Computed values

1. La3WO6Cl3 (P63/m, #176), at 300 K: r2SCAN meta-GGA frequency below which heat is carried (50%) 51 cm-1, frequency below which heat is carried (90%) 230 cm-1
2. Bi8Te9 (R-3m): HSE06 + spin-orbit coupling undoped carriers of each sign (300 K) 3.2e+19 per cm³, undoped carriers of each sign (600 K) 5.8e+19 per cm³, undoped carriers of each sign (900 K) 9.3e+19 per cm³
3. Zr5CuBi3 (P63/mcm, #193): PBEsol + spin-orbit coupling phonon energy below which half of the resistivity at 77 K lies 10 meV
4. RbCuPdF5 (Pnma): r2SCAN and HSE06 static dielectric constant 6
5. orthorhombic CaTa2O6: r2SCAN meta-GGA highest mode slope 3.2 cm-1/GPa, highest mode Gruneisen parameter 0.50, least Gruneisen parameter of modes from 50 cm-1 0.21, bulk modulus 140 GPa
6. MnCo6Al5 (Cmmm, #65): r2SCAN meta-GGA vibrational free energy (50 K) 50 meV/atom, vibrational free energy (100 K) 49 meV/atom, vibrational free energy (200 K) 40 meV/atom, vibrational free energy (298 K) 22 meV/atom, vibrational free energy (600 K) -74 meV/atom, vibrational free energy (1000 K) -258 meV/atom
7. Mn2Co21B6 (Fm-3m, #225), at 600 K: r2SCAN meta-GGA median free path (heat carriers) 11 nm, median speed (heat carriers) 3.1 km/s, median lifetime (heat carriers) 3.7 ps
8. MoO2Cl2·H2O (Pmn21, #31), n-type carriers: HSE06 + spin-orbit coupling Seebeck coefficient at 900 K (doping 1e+18 per cm³) -804 μV/K, Seebeck coefficient at 900 K (doping 1e+19 per cm³) -605 μV/K, Seebeck coefficient at 900 K (doping 1e+20 per cm³) -406 μV/K, Seebeck coefficient at 900 K (doping 1e+21 per cm³) -203 μV/K
9. Ag3TaTe2Se2 (Cmm2): r2SCAN + spin-orbit coupling undoped Seebeck coefficient (a, 900 K) 440 μV/K, undoped Seebeck coefficient (b, 900 K) 468 μV/K, undoped Seebeck coefficient (c, 900 K) 398 μV/K
10. Ba3NiO4 (R-3, #148): r2SCAN+U mean linear thermal expansion at 300 K 16.7 ppm/K, fully quasi harmonic thermal expansion at 300 K 18.6 ppm/K, mean Gruneisen parameter at 300 K 1.87, thermal pressure at 300 K 3.7 MPa/K, zero point swelling 0.63 % of volume, volume at 300 K 18.86 Å³/atom
11. AgFeCr4Se8 (F-43m, #216): r2SCAN meta-GGA mean on site force constant (Ag) 80 N/m, mean on site force constant (Fe) 124 N/m, mean on site force constant (Cr) 153 N/m, mean on site force constant (Se) 129 N/m
12. SrSnSi3O9 (P-6c2): r2SCAN meta-GGA formation energy -2.9 eV per atom
13. Ba2CuZnO2Se2 (P3m1, #156): r2SCAN meta-GGA rms displacement at 298 K (O, c) 0.116 Å, rms displacement at 298 K (O, perpendicular to c) 0.114 Å, rms displacement at 298 K (Se, c) 0.112 Å, rms displacement at 298 K (Se, perpendicular to c) 0.100 Å
14. Cs2LiAl3F12 (R-3m, #166), mobile holes (h⁺): r2SCAN + spin-orbit coupling (remark: The holes are so heavy that they may hop rather than move in bands, which the calculation assumes) Seebeck coefficient at 600 K (doping 1e+18 per cm³) 892 μV/K, Seebeck coefficient at 600 K (doping 1e+19 per cm³) 694 μV/K, Seebeck coefficient at 600 K (doping 1e+20 per cm³) 496 μV/K, Seebeck coefficient at 600 K (doping 1e+21 per cm³) 298 μV/K
15. Sr7CaPt2O12 (R32, #155): r2SCAN meta-GGA nearest neighbours (Pt–O) 2.06 Å, nearest neighbours (Ca–O) 2.35 Å, nearest neighbours (Sr–O) 2.44 Å
16. In2VTe4 (P-3m1): r2SCAN+rVV10 energy above hull 0.0 meV/atom, cohesive energy 3.38 eV/atom, density 5.69 g/cm³, formation energy with spin-orbit coupling -0.484 eV/atom
17. CuAlTeSe (Cc, #9): r2SCAN meta-GGA (remark: signs depend on the cell's orientation) piezoelectric stress coefficient (e11) -0.04 C/m², piezoelectric stress coefficient (e12) 0.03 C/m², piezoelectric stress coefficient (e13) 0.03 C/m², piezoelectric stress coefficient (e15) 0.01 C/m², piezoelectric stress coefficient (e24) 0.00 C/m², piezoelectric stress coefficient (e26) 0.00 C/m²
18. Ag2FeSnS4 (I-42m, #121): r2SCAN meta-GGA mean phonon frequency (Ag) 69 cm-1, mean phonon frequency (Fe) 173 cm-1, mean phonon frequency (Sn) 137 cm-1, mean phonon frequency (S) 243 cm-1
19. KPrO2 (R-3m, #166), mobile holes (h⁺): r2SCAN + spin-orbit coupling Seebeck coefficient at 300 K (doping 1e+18 per cm³) 765 μV/K, Seebeck coefficient at 300 K (doping 1e+19 per cm³) 568 μV/K, Seebeck coefficient at 300 K (doping 1e+20 per cm³) 373 μV/K, Seebeck coefficient at 300 K (doping 1e+21 per cm³) 203 μV/K
20. SrPr2Sc2O7 (I4/mmm, #139): r2SCAN meta-GGA formation energy -3.6 eV per atom
21. Al2Si2O7 (C2/m), electrons: r2SCAN + spin-orbit coupling highest power factor over relaxation time (300 K) 2.7 ×10¹⁰ W/(m K² s), highest power factor over relaxation time (600 K) 7.6 ×10¹⁰ W/(m K² s), highest power factor over relaxation time (900 K) 14 ×10¹⁰ W/(m K² s)
22. ThSiO4 (I41/amd, #141): r2SCAN meta-GGA hole Frohlich coupling 4.12, hole polaron binding 302 meV, mean longitudinal polar phonon 69 meV
23. Sc2(SO4)3 (R-3c), holes: r2SCAN + spin-orbit coupling highest power factor over relaxation time (300 K) 4.6 ×10¹⁰ W/(m K² s), highest power factor over relaxation time (600 K) 7.3 ×10¹⁰ W/(m K² s), highest power factor over relaxation time (900 K) 8.5 ×10¹⁰ W/(m K² s)
24. Li6O(PO4)Cl (F-43m, #216): r2SCAN meta-GGA largest electrons' part of the Pockels coefficient 0.22 pm/V, refractive index 1.61
25. GeSiSe3 (C2/m, #12), n-type carriers: HSE06 + spin-orbit coupling Seebeck coefficient at 300 K (doping 1e+18 per cm³) -425 μV/K, Seebeck coefficient at 300 K (doping 1e+19 per cm³) -231 μV/K, Seebeck coefficient at 300 K (doping 1e+20 per cm³) -75 μV/K, Seebeck coefficient at 300 K (doping 1e+21 per cm³) -38 μV/K
26. YCoO3 (Pnma): r2SCAN+U mean phonon frequency (Y) 193 cm-1, mean phonon frequency (Co) 326 cm-1, mean phonon frequency (O) 466 cm-1
27. Pd5Au2In (I4/mmm, #139): PBEsol + spin-orbit coupling phonon energy below which half of the resistivity at 77 K lies 12 meV
28. YBi2Cu2O4Se2 (I4/mmm): r2SCAN+rVV10 mean linear thermal expansion (100 K) 8.1 ppm/K, mean linear thermal expansion (200 K) 11.3 ppm/K, mean linear thermal expansion (300 K) 12.4 ppm/K, mean linear thermal expansion (400 K) 12.9 ppm/K, mean linear thermal expansion (500 K) 13.1 ppm/K, mean linear thermal expansion (700 K) 13.3 ppm/K
29. SrCa4Te5 (I4/mmm, #139), n-type carriers: r2SCAN + spin-orbit coupling Seebeck coefficient at 900 K (doping 1e+18 per cm³) -626 μV/K, Seebeck coefficient at 900 K (doping 1e+19 per cm³) -429 μV/K, Seebeck coefficient at 900 K (doping 1e+20 per cm³) -236 μV/K, Seebeck coefficient at 900 K (doping 1e+21 per cm³) -82 μV/K
30. NaZn2(HPO4)(PO4) (P-1), holes: HSE06 + spin-orbit coupling (remark: The holes are so heavy that they may hop rather than move in bands, which the calculation assumes) Seebeck coefficient at 600 K (doping 1e+18 per cm³) 801 μV/K, Seebeck coefficient at 600 K (doping 1e+19 per cm³) 603 μV/K, Seebeck coefficient at 600 K (doping 1e+20 per cm³) 404 μV/K, Seebeck coefficient at 600 K (doping 1e+21 per cm³) 206 μV/K
31. C2H12FeN10O6 (P-1): r2SCAN+rVV10 mean on site force constant (Fe) 217 N/m, mean on site force constant (C) 804 N/m, mean on site force constant (O) 534 N/m, mean on site force constant (N) 587 N/m, mean on site force constant (H) 236 N/m
32. NiSb2O6 (P42/mnm, #136), at 600 K: r2SCAN+U frequency below which heat is carried in 100 nm grains (50%) 113 cm-1, frequency below which heat is carried in 100 nm grains (90%) 256 cm-1